Task: estimate the PBEsol (partly with r2SCAN force constants) + T-matrix and Boltzmann transport result for Br on C's site in 4H-SiC (P63mc) (4H polytype, hexagonal (h) C site, charge +3, no free-carrier scattering, 1e20 defects/cm³, averaged over directions) (remark: the same calculation in r2SCAN missed its lab check on dopants that give free carriers; the defect's scattering is probably a little low; from a small supercell, whose images affect the defect strongly).
Answer: lattice thermal conductivity at 200 K 249 W/(m K), lattice thermal conductivity at 400 K 115 W/(m K) and lattice thermal conductivity at 600 K 80.1 W/(m K)

Task: estimate the r2SCAN+rVV10 result for Ce-substituted Pca2₁ ZrO2, 3.12% of cation sites (stress-free, one quasi-random Zr31CeO64 cell, lowest unconstrained path found for polarization reversal in 32 formula units) (remark: not checked against measurements).
Answer: switching barrier 36.0 meV per formula unit

Task: estimate the RPBE//rev-vdW-DF2 result for surface decomposition of WOI2* to WOI* + I* on the Si termination of tetragonal-phase WSi2(112) (remark: the surface itself rearranges; no saddle, as the path falls straight to the products; the top lies below the separated reactants or products).
Answer: energy of the proposed path's top above the adsorbed reactant -0.32 eV

Task: estimate the PBEsol on r2SCAN geometries result for the model's 7 Mo atoms bonded to six Mo and two O in the electrode in a stack of Mo(110)/a-Al2O3/Mo(110) MIM structure with 6.2 added oxygen atoms per nm² (remark: atoms' shifts narrowly missed their lab check; one small model of the interface; the stack has a lower, rebuilt form).
Answer: mean initial-state Mo 3d binding-energy shift (relative to the mean line inside the electrode) 0.33 eV, lowest initial-state Mo 3d binding-energy shift (relative to the mean line inside the electrode) 0.16 eV and highest initial-state Mo 3d binding-energy shift (relative to the mean line inside the electrode) 0.44 eV

Task: estimate the ωB97M-V//ωB97X-D3(BJ) result for the gas-phase dissociative ionization e⁻ + SiH3(NEtMe) → SiH2(NEtMe)⁺ + H + 2 e⁻ (remark: not checked against measurements).
Answer: thermochemical threshold energy at 0 K 9.92 eV

Task: estimate the DFT-r2SCAN result for a single Cu interstitial in amorphous SiOₓ, x = 1.75 (charge 0, mean over cells) (remark: the glass is a bond-switching model).
Answer: net spin moment (at the start of migration) 1 μB, distance from Cu to its nearest atom (at the start of migration) 2.12 Å and strain energy of the glass (at the start of migration) 0.41 eV

Task: estimate the LAK ΔSCF on r2SCAN geometries result for an O atom (neighbours Zn at 1.82 Å (which has 3 O), Ga at 1.88 Å (4 O), Zn at 1.90 Å (4 O); 2.99 Å from the defect) at an O vacancy (charge 0; the missing O was bonded to 2 Ga and 1 Zn; nearest metals Ga at 1.6 Å, Ga at 1.7 Å, Zn at 2.6 Å, Ga at 3.3 Å and Zn at 3.5 Å) in low-density amorphous InGaZnO4 (5.24 g/cm³) (remark: not checked against measurements; a learned potential made the glass).
Answer: core-level O 1s binding-energy shift (relative to its element's mean in the defect-free film) 0.50 eV

Q: What does r2SCAN with HSE06 band edges give for hydrogen in an interstitial position in MgAl2O4 spinel (Fd-3m, cubic) (remark: a lower state may be missing)?
A: The zero phonon line (hole capture at charge -1) is 4.78 eV, the relaxation energy (hole capture at charge -1) is 1.57 eV, the mean phonon energy (hole capture at charge -1) is 77 meV, the lower bound on the Huang Rhys factor (hole capture at charge -1) is 20.3, the classical barrier to nonradiative capture (hole capture at charge -1) is 1.64 eV and the emission width at 300 K (hole capture at charge -1) is 0.86 eV.

Task: estimate the LAK on r2SCAN geometries result for an O atom (bonded to 1 In and 2 Ga; 1.59 Å from the defect) at interstitial H (charge -1; as a hydroxyl; nearest metals Ga at 2.5 Å, Ga at 2.6 Å, Ga at 2.6 Å, In at 2.7 Å and Ga at 3.4 Å) in amorphous phase of In-Ga-Zn-O with 1:2:1 cation stoichiometry (remark: such values missed their lab check; a learned potential made the glass; metals trap two of the electrons, and in HSE06 such forms are almost never as stable as charge +1; includes a lasting rearrangement of the glass).
Answer: quadrupole coupling C_Q of ¹⁷O 3.24 MHz

Q: What does RPBE//rev-vdW-DF2 give for C5H4Et adsorbed on Ir(111) (1.03 nm² cell) (remark: not checked against measurements)?
A: The mean formation energy per adsorbate (1.0 per nm², against CH4(g) and H2(g)) is 7.35 eV, the mean formation energy per adsorbate (1.9 per nm², against CH4(g) and H2(g)) is 7.48 eV and the mean formation energy per adsorbate (2.9 per nm², against CH4(g) and H2(g)) is 8.02 eV.

Q: What does r2SCAN+rVV10 give for atomic H adsorbed on hydroxylated wurtzite ZnO(10-10), with 3.0 terminal OH, 3.0 bridging OH and 3.0 H2O per nm² (coverage 0.75 per nm²) (remark: a self-trapped state could be lower; the gap nearly closes, so it's sensitive to the cell and method)?
A: The net Bader charge on the adsorbate is 0.61 e, the vacuum level shift on adsorption is -1.03 eV and the magnitude of the adsorbate's Hirshfeld spin moment is 0.00 μB.

Q: What does HSE06-D3(BJ)//r2SCAN+rVV10 give for the reaction APTES → C9H22NO3Si* + H* (by N-H scission, opening one of the surface's Si-O bonds; APTES = (3-aminopropyl)triethoxysilane) on OH-terminated amorphous SiO2 (4.1 OH nm⁻²) (1.45 nm² cell) (remark: r2SCAN+rVV10 missed its lab check on barriers; a lower path may exist; one patch of a glass that a learned potential made; the slab has a lower form)?
A: The activation barrier (from the adsorbed state) is 1.21 eV and the transition-state energy (relative to the separated reactants) is -0.61 eV.

Task: estimate the r2SCAN+rVV10 result for a periodic (001) heterostructure of rutile-structured TiO2 and SiO2 (7 and 1 cation planes in turn, stress-free, space group C2/m) (remark: not checked against measurements).
Answer: share of O in the valence band edge 0.97, share of Ti in the conduction band edge 0.92 and share of O in the conduction band edge 0.07

Q: What does DFT (LDA) give for rutile TiO2 ((101) film at +0.5% biaxial strain, space group P21/c, the ideal rutile cell's axes, single domain at 0 K and fixed strain) (remark: the same calculation in r2SCAN+rVV10 missed its lab check; undoped rutile TiO2 comes out much too soft)?
A: The permittivity between fields of ±1 MV/cm (normal to the film) is 255, the polarization induced by 1 MV/cm (normal to the film) is 22.53 μC/cm² and the energy density stored at 1 MV/cm (normal to the film) is 9.92 J/cm³.

Q: What does a mean-field microkinetic model on optB88-vdW//rev-vdW-DF2 (worse than guessing on published processes) give for plasma-free (thermal) ALD of Mo on Mo(110) (pulse order: CpMo(CO)2(π-allyl), O2, H2) (doses: 10 Pa for 2 s then 100 Pa for 10 s then 100 Pa for 10 s, with 5 s purges) (remark: this model missed its lab check; the precursor already loosens a ligand as it lands; the model has no sink for the precursor's carbon, so any that stays limits growth; saturation is unsure, as dense layers rebuild the surface; self-limited growth, with solid MoO2 favoured)?
A: The net Mo growth per cycle (300 °C) is 1.2 atoms/nm².

Q: What does RPBE + defect scattering theory give for TiSi2 (titanium silicide) (Fddd, orthorhombic) (with a the shortest axis and c the longest) (remark: not checked against measurements; this defect holds the excess only above a site fraction of about 7e-10 at 400 °C)?
A: The residual resistivity per at.% of excess Si (dilute limit, with Si on Ti's site as the compensating defect) is 23.0 μΩ cm.

Task: estimate the DFT-PBEsol result for W (Im-3m) (in uniaxial strain normal to (111), lateral lattice held) (remark: not checked against measurements).
Answer: ideal strength in uniaxial strain (first peak of the true stress) 53.7 GPa and engineering tensile strain at the peak stress 30 %

Task: estimate the ωB97M-V without VV10//ωB97X-D3(BJ) result for gaseous AlBr3(SMe2) (name: tribromo(dimethyl sulfide)aluminium).
Answer: dipole moment 6.12 D

Q: What does DFT-r2SCAN give for Sr on Zr's site next to interstitial H in monoclinic ZrO2 (P21/c) (charge -1, C1 symmetry, local vibrational mode: the highest of 2, mainly a stretch of O-H) (remark: the structure may be metastable in r2SCAN; rough, as the stretch pulls hard on its neighbours)?
A: The harmonic wavenumber is 3442 cm-1, the harmonic wavenumber (D in place of the defect's H) is 2503 cm-1 and the harmonic wavenumber (¹⁸O in place of ¹⁶O at an O 0.98 Å from the defect's H) is 3431 cm-1.

Task: estimate the DFT-r2SCAN result for iron on the gallium sublattice at a threading edge dislocation with b = 1/3⟨11-20⟩ in GaN (gallium nitride) (P63mc, hexagonal) (Burgers vector 1/3⟨11-20⟩, line along [0001], glide plane (1-100), core structure: 5/7 ring, one defect per 10.4 Å of line) (remark: not checked against measurements).
Answer: transition level above the bulk valence band (+1/-1, at the core) 1.58 eV and transition level above the bulk valence band (+1/0, in the bulk) 0.01 eV

Task: estimate the DFT-HSE06 result for iron in an interstitial position in Si (net spin 3 μB at charge +1 and 2 μB at charge 0) (remark: this level is far from its measurements; from an extrapolated curve; such barriers missed their lab check, and real ones can be far lower).
Answer: classical capture barrier from the configuration-coordinate curves (hole capture at charge 0) 1.11 eV

Task: estimate the PBE0-D3(BJ) on r2SCAN+rVV10 geometries result for one NO molecule in F-doped silicon oxide (SiOF) with 7 at.% F (amorphous Si36F8O68 model) (at one cell's lowest site, centred 2.82 Å from the nearest atom of the undisturbed glass, closest contact O to F 2.89 Å) (remark: not checked against measurements; the glass is a bond-switching model; the search can miss sites where the gas takes an electron or reacts).
Answer: solution energy (from the free gas, negative if bound) -0.26 eV

Task: estimate the scalar-relativistic r2SCAN result for a pair of neutral P and Tc atoms in vacuum (lowest electronic state found, spin-unrestricted).
Answer: expectation value of S² (0.2 Å apart) 2.07, expectation value of S² (0.25 Å apart) 2.05, expectation value of S² (0.3 Å apart) 2.04, expectation value of S² (0.35 Å apart) 6.00, expectation value of S² (0.4 Å apart) 0.00 and expectation value of S² (0.45 Å apart) 0.00

Q: What does r2SCAN ΔSCF on r2SCAN+rVV10 geometries give for a Cl atom (in Cl5Si2; bonded to Si, and to Hf of the surface; one of 2 alike) of reacted Si2Cl6 (split into Cl5Si2 (on Hf and O) and Cl (on Hf)) on hydroxylated monoclinic HfO2(-111) surface (2.3 terminal OH/nm², 2.3 bridging OH/nm²) (coverage 0.76 per nm²) (remark: its lab check passed, but had no case like this; other products may be lower)?
A: The core-level Cl 2p3/2 binding energy (from the vacuum level of the adsorbate-free surface, calibrated to one measured line) is 204.83 eV.

Task: estimate the DFT-HSE06 result for tetragonal Hf0.5Zr0.5O2 in P42/nmc with Si at 6.25% of the cation sites and uncompensated O vacancies at 3.12% of the O sites (stress-free, one quasi-random Hf15Zr15Si2O62 cell) (remark: not checked against measurements; the tetragonal cell is distorted, and is tetragonal only on average).
Answer: mean optical permittivity 4.76

Task: estimate the ωB97M-V/SMD//B3LYP-D4 result for Int2 (B(OH)2-OB(OH)2 + H3PO4, B–O cleavage, B2O3 cluster model, aq.) (3 further explicit waters, etchant at 1 mol/L, associative path; at this point: adduct).
Answer: B-O Wiberg bond order (bond to the leaving group) 0.49, intrinsic atomic orbital charge on the central B 0.90 e and intrinsic atomic orbital charge on the leaving O -0.64 e

Task: estimate the r2SCAN with HSE06 band edges result for hydrogen on the arsenic site in cubic BAs (in the growth that favours it most, with chemical potentials relative to the elements of -0.71 eV for H and 0 eV for As) (remark: a lower state may be missing; not checked against measurements).
Answer: formation energy with Fermi level at valence band top (charge 0) 5.16 eV and formation energy with Fermi level in mid gap 5.16 eV

Task: estimate the DFT-r2SCAN result for Ti-site Ru in amorphous TiN (mean over sites) (remark: a learned potential made the glass).
Answer: Bader charge of Ru 0.10 e, Bader volume of Ru 17.5 Å³, magnetic moment of Ru 0.0 μB and distance from Ru to its nearest atom 2.04 Å

Q: What does LC-ωPBE-D3(BJ)/SMD//B3LYP-D4 with no outer waters give for [TiO(OH)4]2- + C6H8O7 = [Ti(C6H5O7)(OH)3]2- + 2 H2O (aqueous) (ligand, in any protonation state: citrate) (remark: not checked against measurements, and ωB97M-V/SMD's mean absolute error on binding constants is 8.1 log units)?
A: The log10 of the equilibrium constant at 25 °C is 31.2.

Q: What does LC-ωPBE-D3(BJ)/SMD//B3LYP-D4 give for the aqueous cleavage of the Si-Si bond of Si(OSiH3)(SiH3)(OH)-SiH3 (a cluster model of silicon with oxygen) by HF2⁻ (3 further explicit waters, etchant at 1 mol/L, associative path) (remark: this method missed its lab check)?
A: The Gibbs energy of the product complex relative to the separated reactants (25 °C) is -100.6 kJ/mol.

Q: What does ωB97X-D3(BJ) give for the gas-phase oxidative addition of N2H4 to CuCl to form Cu(NH2)2Cl?
A: The Hirshfeld charge on the Cu in the first reactant is 0.42 e, the N-N distance (reacting bond in the second reactant) is 1.42 Å, the N-N Mayer bond order (reacting bond in the second reactant) is 1.08 and the Hirshfeld charge on the N at the reaction site in the second reactant is -0.23 e.

Q: What does r2SCAN+rVV10 give for wurtzite Al0.83Sc0.17N with Gd on 8.33% of the cation sites (stress-free, one quasi-random Al36Sc8Gd4N48 cell)?
A: The mean Born effective charge of N (perpendicular to c) is -2.72 e and the mean Born effective charge of N (along c) is -2.88 e.